DFT results

## monoclinic zirconia [P2_1/c], tantalum-carbon pair (TaZr–CO), charge state -1, 4-fold coordinated O site, C1 symmetry
HSE06 at r²SCAN's lattice results
bond length C-Ta (at the defect): 1.971 Å

## hafnium oxide [Pca2_1], tantalum-carbon pair (TaHf–CO), charge state -1, 4-fold coordinated O site, C1 symmetry
HSE06 at r²SCAN's lattice results
bond length C-Ta (at the defect): 1.921 Å